Computed values

Within r2SCAN+U, triclinic CrF8In2Pb (P-1) is found to have an electron density-of-states effective mass of 0.53 m_e, a N_c at 300 K of 9.8e+18 per cm³, a ΔE to next CB (same spin) of 1.53 eV, a ΔE from CBM to opposite-spin CBM of 0.25 eV, a valence-band hole effective mass of 24 m_e and a m*_DOS,h of 14 m_e.